{"compound": "LiTiPdIn", "space_group": "F-43m", "system": "temperature: 300", "method": "Boltzmann equation in r²SCAN", "κ_l,avg (300 K, phonon BTE, r2SCAN) [W/m·K]": 8.54, "lattice thermal conductivity along the least conductive direction at 300 K (BTE, r2SCAN) [W/m·K]": 8.54, "κ_L anisotropy (max/min) at 300 K from the r²SCAN phonon BTE": 1.00, "mean relative phonon linewidth at 300 K (BTE, r2SCAN) [%]": 0.80, "fractional contribution of intermode tunnelling to κ_ph at T = 300 K from the phonon Boltzmann equation in r2SCAN [%]": 2.23}
{"compound": "BiInSe2", "space_group": "P63/mmc", "method": "r²SCAN+rVV10", "ΔH_f [eV atom⁻¹]": -0.4}